DFT results

With ωB97M-V/C-PCM//B3LYP-D4, we obtain for the aqueous reaction H2O2 + Ge(OH)(SiH3)3 → H2O + Ge(OH)(SiH3)2(OSiH3) (undissociated molecules at 1 mol/L in pure water, no explicit solvent) (remark: checked against only a few measurements) a Gibbs energy of reaction at 25 °C of -440.9 kJ/mol.
Calculations on a bromine substitutional in diamond cubic Si in Fd-3m, #227 (+1 charge state, 1 × 10²⁰ defects per cm³, excluding phonon scattering by free carriers) with HSE06 (partly with r2SCAN force constants) + T-matrix and Boltzmann transport (remark: the same calculation in r2SCAN missed its lab check on dopants that give free carriers; rough, as its electronic state depends on the k-points) yield a lattice thermal conductivity at 300 K (with only the defect's mass change) of 103 W/(m K) and a lattice thermal conductivity at 300 K (with only the defect's force-constant change) of 75.7 W/(m K).
Calculations on an O atom (bonded to 1 In and 2 Ga at 1.82 to 2.13 Å) in amorphous indium gallium zinc oxide with an atomic ratio of In:Ga:Zn = 1:2:1 (pristine structure from quench run 2) with LAK on r2SCAN geometries (remark: such values missed their lab check; a learned potential made the glass) yield a quadrupole coupling C_Q of ¹⁷O of 4.52 MHz.
With ωB97X-D3(BJ), we obtain for gaseous TeO2F⁺ (singlet, rearranged, cation of: fluorodioxotellurium) a shortest Te-O distance of 1.889 Å and a Te-F distance of 1.822 Å.
With r2SCAN ΔSCF on r2SCAN+rVV10 geometries, we obtain for a surface Co atom (bonded to H and 9 Co; level with the adsorbate-free surface's top heavy atom; one of 3 alike) beside adsorbed atomic H on bare Co(0001) (coverage 1.19 per nm²) (remark: its calibration, in a metal, may not carry over; about the mean of a spin-split line) a core-level Co 2p3/2 binding energy (from the Fermi level, calibrated to one measured line) of 778.34 eV.
With PBEsol ΔSCF on r2SCAN+rVV10 geometries, we obtain for a C atom (bonded to 2 O and C) of intact adsorbed acetic acid on CoSi2(111) (bare, Si-Co-Si termination) (0.91 nm⁻² coverage) (remark: not checked against measurements; at best metastable, as a reacted form is lower) a core-level C 1s binding-energy shift (relative to C bonded to 2 O and C in gaseous AcOH, after adding the adsorbate-free surface's work function) of -2.34 eV.
With r2SCAN with semicore states, we obtain for a Zn atom (bonded to 4 O at 1.93 to 2.02 Å) in amorphous indium gallium zinc oxide with an atomic ratio of In:Ga:Zn = 5:1:6 (pristine structure from quench run 1) (remark: such values missed their lab check; a learned potential made the glass; the sign means little, as η is near 1) a quadrupole coupling C_Q of ⁶⁷Zn of 14.7 MHz.
With r2SCAN+rVV10, we obtain for molybdenum (110) surface, bare before adsorption, with 10.7 × 10¹⁴ N atoms/cm² adsorbed (surface area of 0.84 nm² per cell) (remark: a rebuilt layer, which a real surface needn't reach) a number of broken back bonds in the cell of 4.
Calculations on the band of the antisymmetric C-H stretch of CH3 bonded to N (mixed with the C-H stretch of CH3 bonded to N; the lower in wavenumber of 2 such; 5 modes per cell) at the reacting site after the step N-H* + Hf(NMe2)4 → N-Hf(NMe2)3* + HNMe2 on AlN(10-10), with one NH2 on each top Al and one H on each top N (0.9 nm² cell) with rev-vdW-DF2 (remark: not checked against measurements; the product may have lower forms) yield an infrared intensity (per cell, field normal to the surface) of 58 km/mol.
With PBE0-D3(BJ)//ωB97X-D3(BJ), we obtain for gaseous ZnMe2(SMe2) (name: (dimethyl sulfide)dimethylzinc) (remark: not checked against measurements; the ion is at best metastable; a dipole-bound anion wouldn't show in this basis) an adiabatic electron affinity (the anion is in loosely held pieces) of -0.03 eV.
Calculations on the reaction [C6H4N3]* + MoO2Cl2 → Cl* + [C6H4N3]MoO2Cl at a full inhibitor layer of benzotriazole (bound by benzotriazole + NH2* → C6H4N3* + NH3; 3.4 per nm²) on amorphous Si3N4 with 4.3 NH2 and 4.3 NH per nm² (1.16 nm² cell) with ωB97M-V//r2SCAN+rVV10 (remark: not checked against measurements; its edge-sharing tetrahedra may be unusually reactive; one patch of a glass that a learned potential made; the slab has a lower form) yield a reaction energy (from the separated reactants to the adsorbed products) of 0.15 eV and a reaction energy (from the separated reactants to the separated products) of 0.82 eV.
With HSE06 hybrid DFT, we obtain for an O atom (bonded to 1 Al at 1.84 Å and 3 Zr at 2.06 to 2.65 Å; 2.4 Å from the defect's centre; 0.6 Å into the amorphous ZrO2 from the interface) at an O vacancy (charge 0; 1.7 Å into the amorphous ZrO2 from the interface) in a stack of a-ZrO2 on a-Al2O3 (remark: one small model of the interface) an intrinsic-atomic-orbital (IAO) charge of O (ground state) of -0.83 e.
Calculations on W(CH3)(ads) on W(110) with RPBE//rev-vdW-DF2 (remark: the same calculation in rev-vdW-DF2 missed its lab check) yield a formation energy (against W(s), CH4(g) and H2(g)) of 1.49 eV.
With PBEsol ΔSCF on HSE06 geometries, we obtain for a Si atom (bonded to 3 N at 1.76 to 1.80 Å and 1 Si at 2.42 Å; 1.6 Å from the defect's centre; 5.9 Å into the amorphous Si3N4 from the interface) at an N vacancy (charge +1; 4.6 Å into the amorphous Si3N4 from the interface) in a stack of SiO2 on Si3N4 (remark: atoms' shifts narrowly missed their lab check; one small model of the interface; the frozen core made Si's shifts 12% too large in test molecules) a core-level Si 2p binding-energy shift (relative to the same atom without the defect) of -0.09 eV, an initial-state part of the Si 2p shift (relative to the same atom without the defect) of 0.24 eV and a final-state (screening) part of the Si 2p shift (relative to the same atom without the defect) of -0.33 eV.
Calculations on a polar o-phase (Pca21) Hf0.5Zr0.5O2 (001) film with 4 layers of metal ions and vacuum on both sides (c is the polar axis, cation planes alternate between Hf and Zr, top and bottom surfaces each have 2 O replaced by 2 × 2 F per cell (26 Å²), face names follow the as-cut polarization) with HSE06 on r2SCAN+rVV10 geometries (remark: not checked against measurements; the film left that phase as it relaxed, and what it became depends on the search) yield an excess energy per surface area (mean of both faces, relative to the crystal and free HF and H2O at 0 K) of -1.507 J/m², an energy relative to the bulk monoclinic (P21/c) phase and free HF and H2O at 0 K of -554.9 meV per cation and a vacuum level at the polarization's positive face minus that at its negative face of 0.00 eV.
Calculations on an O atom (bonded to 2 In and 1 Ga; 3.30 Å from the defect) at an O vacancy (charge +2; the missing O was bonded to 3 In and 1 Zn; nearest metals Zn at 2.1 Å, In at 2.2 Å, In at 2.8 Å, In at 2.9 Å and Ga at 3.1 Å) in amorphous indium gallium zinc oxide with an atomic ratio of In:Ga:Zn = 2:1:1 with HSE06 on r2SCAN geometries (remark: such values missed their lab check; a learned potential made the glass; includes a lasting rearrangement of the glass) yield a quadrupole coupling C_Q of ¹⁷O of 5.25 MHz.
With PBEsol ΔSCF on HSE06 geometries, we obtain for an Al atom (bonded to 4 O at 1.81 to 2.04 Å; 1.5 Å from the defect's centre; 1.0 Å into the amorphous Al2O3 from the interface) at an O vacancy (charge 0; 1.0 Å into the amorphous Al2O3 from the interface) in a stack of a-HfO2 on a-Al2O3 (remark: atoms' shifts narrowly missed their lab check; one small model of the interface; the frozen core made Al's shifts 12% off in test molecules) a core-level Al 2p binding-energy shift (relative to the mean line inside the amorphous Al2O3 without the defect) of -0.91 eV, an initial-state part of the Al 2p shift (relative to the mean line inside the amorphous Al2O3 without the defect) of -0.23 eV and a final-state (screening) part of the Al 2p shift (relative to the mean line inside the amorphous Al2O3 without the defect) of -0.68 eV.
With scalar-relativistic LDA, we obtain for the Kr + Hf system (two neutral atoms in free space) (head-on approach along the lowest potential curve found, at the stated c.m. energy) (remark: not checked against measurements) a distance of closest approach (at 300 eV) of 0.921 Å, a distance of closest approach (at 1000 eV) of 0.679 Å and a distance of closest approach (at 3000 eV) of 0.503 Å.
With r2SCAN-D4//PBE0-D3(BJ), we obtain for the gas-phase reaction Cu(OiPr) → CuH + Me2CO (remark: not checked against measurements) a reaction enthalpy at 298 K of 46.1 kJ/mol.
Calculations on rutile-phase TiO2 ((111) thin film with 50% of the strain needed to lattice-match RuO2, C2/m structure, referred to ideal rutile axes a ≤ b) with DFT-LDA (remark: not checked against measurements; its symmetry isn't settled) yield a lattice constant a of 4.522 Å, a lattice constant b of 4.522 Å, a lattice constant c of 2.936 Å, a volume per formula unit of 30.01 Å³ and a largest deviation of a cell angle from 90° of 0.8 degrees.
Calculations on the P42/mnm phase of SnO2 in which fluorine substitutes for 1.56% of the oxygen atoms (8.6×10²⁰ dopants per cm³) (periodic dopants in charge state q = 0, undoped lattice parameters from r2SCAN, w/o SOC) with TASK on r2SCAN geometries (remark: not checked against measurements) yield a dopant scattering potential for electrons (rms matrix element times cell volume, between states 0.66 Å⁻¹ apart and 1.28 eV from the band edge) of 55 eV Å³.
Calculations on Ga-doped wurtzite AlN with Ga on 8.33% of cation sites (stress-free, Al44Ga4N48 SQS supercell, one configuration, monodomain) with r2SCAN meta-GGA (remark: not checked against measurements) yield a piezoelectric constant e33 of 1.37 C/m², a piezoelectric constant e31 of -0.56 C/m², a piezoelectric constant e15 of -0.31 C/m² and a piezoelectric constant e31,f of a clamped film of -0.93 C/m².
With optB88-vdW//rev-vdW-DF2, we obtain for adsorbed SiBrI on Si-terminated C54-TiSi2(111) (remark: the same calculation in rev-vdW-DF2 missed its lab check; some starts fell apart, so it may be short-lived) a formation energy (against HBr(g), SiH4(g), HI(g) and H2(g)) of -2.27 eV.
Calculations on the reaction O-H* + Hf(MeCp)2Me2 → O-Hf(MeCp)Me2* + MeCpH (Hf(MeCp)2Me2 = dimethylbis(methylcyclopentadienyl)hafnium) on amorphous Ta2O5 with 4.7×10¹⁴ OH/cm² (A = 1.27 nm² per cell) with ωB97M-V//r2SCAN+rVV10 (remark: not checked against measurements; one patch of a glass that a learned potential made; the slab has a lower form) yield a reaction energy (from the separated reactants to the adsorbed products) of -1.47 eV, a reaction energy (from the separated reactants to the separated products) of -0.71 eV and a desorption energy of the gaseous product of 0.76 eV.